Q: What does LC-ωPBE-D3(BJ)/SMD//B3LYP-D4 give for the reaction of Cl2 with Ga(OH)2(PH2)(H2O) in water to give PH2Cl and GaCl(OH)2(H2O) (undissociated molecules at 1 mol/L in pure water, no explicit solvent) (remark: checked against only a few measurements)?
A: The ΔG at 25 °C is -271.1 kJ/mol.

Task: estimate the ωB97M-V/C-PCM//B3LYP-D4 result for Si(NH2)(OSiH3)3 + H3PO4 → Si(NH2)(OSiH3)2(OP(O)(OH)2) + SiH3(OH) in water (undissociated molecules at 1 mol/L in pure water, no explicit solvent) (remark: checked against only a few measurements).
Answer: ΔG at 25 °C 8.7 kJ/mol

Task: estimate the PBE0-D3(BJ)/SMD//B3LYP-D4 result for the reaction of H2O2 with SiH(SiH3)(OSiH3)2 in water to give H2O and Si(OH)(SiH3)(OSiH3)2 (undissociated molecules at 1 mol/L in pure water, no explicit solvent) (remark: checked against only a few measurements).
Answer: ΔG at 25 °C -441.9 kJ/mol

Task: estimate the ωB97M-V/C-PCM//B3LYP-D4 result for the aqueous reaction H15FSi10 (SMILES F[SiH]1[SiH]2[SiH2][SiH]3[SiH2][SiH]([SiH2]2)[SiH2][SiH]1[SiH2]3) + H2O → H17FOSi10 (SMILES O[SiH](F)[SiH]1[SiH2][SiH]2[SiH2][SiH2][SiH2][SiH]([SiH2]2)[SiH2]1) (undissociated molecules at 1 mol/L in pure water, no explicit solvent) (remark: checked against only a few measurements).
Answer: ΔG at 25 °C -64.9 kJ/mol

Q: What does ωB97M-V/C-PCM//B3LYP-D4 give for the aqueous reaction CH3C(O)OOH + SiH4 → CH3COOH + SiH3(OH) (undissociated molecules at 1 mol/L in pure water, no explicit solvent) (remark: checked against only a few measurements)?
A: The ΔG at 25 °C is -411.5 kJ/mol.

Q: What does ωB97M-V/SMD//B3LYP-D4 give for the aqueous reaction H2O + SiHCl(SiH3)2 → HCl + SiH(OH)(SiH3)2 (undissociated molecules at 1 mol/L in pure water, no explicit solvent) (remark: checked against only a few measurements)?
A: The ΔG at 25 °C is 16.6 kJ/mol and the reaction energy (electronic, no ZPE or thermal corrections) is 31.0 kJ/mol.

Task: estimate the ωB97M-V/C-PCM//B3LYP-D4 result for the aqueous reaction SiF3(NHSiH3) + H2O → SiH3(NH2) + SiF3(OH) (undissociated molecules at 1 mol/L in pure water, no explicit solvent) (remark: checked against only a few measurements).
Answer: ΔG at 25 °C -35.9 kJ/mol

Task: estimate the PBE0-D3(BJ)/SMD//B3LYP-D4 result for the reaction of H2O2 with Si(OH)(SiH3)2(SnH3) in water to give H2O and Si(OH)(SiH3)(SnH3)(OSiH3) (undissociated molecules at 1 mol/L in pure water, no explicit solvent) (remark: checked against only a few measurements).
Answer: ΔG at 25 °C -486.8 kJ/mol